Task: estimate the DFT-r2SCAN result for a neutral Ag antisite on the Bi site in Ag1 Bi1 Pd6 (space group P4/mmm) (32-atom cell).
Answer: N(E) within ~0.4 eV of E_F 0.797 states/eV per atom

Q: What does DFT-HSE06 give for a Zr substitutional on Y in Pd1 Y1 Zn4 (space group F-43m) (1 in 4)?
A: The N(E) within ~0.4 eV of E_F is 0.408 states/eV per atom.